gaseous Cr(CO)4(SMe2), name: tetracarbonyl(dimethyl sulfide)chromium by G0W0@ωB97X-D3(BJ)//ωB97X-D3(BJ) (remark: not checked against measurements) => vertical ionization energy from occupied level 1 (counted from the HOMO, degenerate levels as one) 7.1 eV, vertical ionization energy from occupied level 2 (counted from the HOMO, degenerate levels as one) 7.4 eV, vertical ionization energy from occupied level 3 (counted from the HOMO, degenerate levels as one) 10.3 eV, vertical ionization energy from occupied level 4 (counted from the HOMO, degenerate levels as one) 12.8 eV, vertical ionization energy from occupied level 5 (counted from the HOMO, degenerate levels as one) 13.4 eV, vertical ionization energy from occupied level 6 (counted from the HOMO, degenerate levels as one) 13.5 eV
gaseous Co(CO)(NO)(py), name: carbonyl(nitrosyl)(pyridine)cobalt by G0W0@ωB97X-D3(BJ)//ωB97X-D3(BJ) (remark: not checked against measurements; spin-contaminated) => vertical ionization energy from occupied level 1 (counted from the HOMO, degenerate levels as one) 7.0 eV, vertical ionization energy from occupied level 2 (counted from the HOMO, degenerate levels as one) 7.2 eV, vertical ionization energy from occupied level 3 (counted from the HOMO, degenerate levels as one) 7.3 eV, vertical ionization energy from occupied level 4 (counted from the HOMO, degenerate levels as one) 7.3 eV, vertical ionization energy from occupied level 5 (counted from the HOMO, degenerate levels as one) 7.6 eV, vertical ionization energy from occupied level 6 (counted from the HOMO, degenerate levels as one) 8.1 eV